CdAl4As4Se (R3m); hybrid DFT (HSE06); lattice parameter a 4.056 Å; unit-cell edge length c 50.36 Å; theoretical density 4.159 g cm⁻³; average nearest-neighbour interatomic distance 2.468 Å; shortest interatomic distance d_min 2.401 Å
Li4ZnCdGe2S8 (Amm2); hybrid DFT (HSE06) (remark: doubtful: it includes the strain energy of another functional's geometry); Li2CdGeS4–Li2ZnGeS4 mixing energy (I-42m endmembers as reference) 5.050 meV per atom
BaTa2Se2S4 (Cm); hybrid DFT (HSE06); theoretical density 5.192 g cm⁻³; average nearest-neighbour interatomic distance 2.427 Å; lattice parameter a 11.89 Å; length of lattice vector b 4.720 Å; unit-cell edge length c 9.553 Å; lattice angle β of the conventional cell 110.4 deg
FrCoF3 (P6_3/mmc), cobalt-site copper, 1-in-6 replacement; r²SCAN+rVV10; total magnetization of the cell 16 Bohr magnetons
CoRh3Cu4Al8 (Imm2); PET-OMat-S (machine-learned potential); formation energy per atom -0.61 eV atom⁻¹
NbV4Fe5 (P4/mmm); MS1; DOS within ~0.2 eV of E_F 0.825 states/eV per atom; spin polarization near the Fermi level 35.94 %; largest local magnetic moment (spin contribution) 1.368 Bohr magnetons
LaCu2Zn2 (I4/mmm), neutral Cu interstitial, 25-atom cell, from the pure elements; r²SCAN-L (remark: doubtful: it includes the strain energy of another functional's geometry); energy of formation 0.93 eV
perovskite scandium chromite, neutral vacant scandium site, 40-atom supercell; DFT (r2SCAN) (remark: not the ground state); average outward breathing displacement of the defect's nearest neighbours 0.178 Å; maximum host-atom displacement 0.236 Å
BaAuSbTe3 (P21/m); DFT (r2SCAN); m_e* 0.24 m_e
MgAg5Zn (P4/mmm), neutral antisite zinc on the silver sublattice (11-fold site), 28-atom supercell, referenced to the pure elements; PET-OMat-S (machine-learned potential); energy of formation 0.10 eV
CsRb4F5 (C2/m), (010) surface, 8.0 Å film; DFT-PBEsol; computed band-gap energy 4.51 eV
YFeC (P4_2/mmc), iron-site cobalt, 1-in-8 replacement; r²SCAN+rVV10 (remark: doubtful); DOS within ~0.4 eV of E_F 0.477 states/eV per atom; spin polarization near the Fermi level -35.40 %; total magnetization of the cell 11.47 Bohr magnetons; largest local magnetic moment (spin contribution) 2.455 Bohr magnetons
CsBiSTe (R3m); MACE-MPA-0 (machine-learned potential); elastic tensor component C44 14.91 GPa; isotropic Poisson ratio (VRH) 0.287; longitudinal wave velocity of the polycrystalline aggregate 2.893 km/s; transverse sound velocity v_t of the polycrystalline aggregate 1.580 km/s; Θ_D (elastic) 158.0 K
Zr6NbMoC8 (C2/m), neutral antisite niobium on the zirconium sublattice (site 3 of 3), 48-atom supercell; r²SCAN+SOC; DOS within ~0.4 eV of E_F 0.240 states/eV per atom
Hf3IrAu2Al3 (P31m); vdW-DF3-opt2; DOS within ~0.4 eV of E_F 0.545 states/eV per atom
Hf5Fe4Pd (P4/mmm), (101) surface, 6.0 Å film; DFT (r2SCAN); computed band-gap energy 0.00 eV
RuNbO4 (P-421m), (100) surface, 4.8 Å film; r²SCAN+D3(BJ); DOS within ~0.2 eV of E_F 0.159 states/eV per atom
Ca6Mg5Al (Immm); DFT-PBEsol; computed band-gap energy 0.00 eV
CaMg5As4 (P-3m1), magnesium-site indium (site 1 of 3), 1-in-35 replacement; DFT-PBEsol; substitution energy 1.55 eV
Pt3Al (I4/mcm), Fe substituting for Al, 1 in 8; DFT-PBEsol; substitution energy 2.31 eV
LaY5Bi6 (C2/m), bismuth-site germanium (site 2 of 2), 1-in-18 replacement; HSEsol; DOS within ~0.4 eV of E_F 0.133 states/eV per atom
AgTeCl2F4 (I4/mmm); DFT (r2SCAN); formation energy per atom -1.47 eV atom⁻¹
Zr2AuGe2(100) surface (P4/mbm), slab thickness = 13.6 Å; hybrid DFT (HSE06) (remark: doubtful: it includes the strain energy of another functional's geometry); surface formation energy 1.67 J/m^2
Cd3O2S (Cc); DFT (r2SCAN); volume 18.8 A^3/atom
Na2NiH4 (I4/mmm), Pd substituting for Ni, 1 in 9; DFT (r2SCAN); lattice parameter a 3.470 Å; unit-cell edge length c 11.35 Å; mean distance between the dopant and its 6 nearest neighbours 1.818 Å; per-atom volume change ΔV/V_0 1.689 %
MnFe2Ni2(0001) surface (R-3m), slab thickness = 12.0 Å; DFT-PBEsol; vacuum work function 4.71 eV
Pt7Cu (Fm-3m), copper-site rhenium, 1-in-4 replacement; N12 (remark: doubtful); DOS within ~0.4 eV of E_F 1.185 states/eV per atom
Sr2MnS2F2 (P-4m2), manganese-site iron, 1-in-4 replacement; DFT (r2SCAN); substitution energy 1.40 eV
PbBiO2F (P21/m); SevenNet-l3i5 (machine-learned potential); lowest optical phonon frequency at Γ (imaginary shown as negative) 55.16 cm⁻¹
LiYPo2 (R-3m); r²SCAN+SOC; directional harmonic mean hole mass ⟨1/m_h*⟩⁻¹ 0.191 m_e
KZnSb (P6_3/mmc); GAM; computed band-gap energy 0.59 eV
hafnium monoboride(001) surface (Cmcm), slab thickness = 6.4 Å; hybrid DFT (HSE06); computed band-gap energy 0.00 eV [experiment: bulk HfB (cubic, Fm-3m): band gap 0 eV (a metal, no gap)]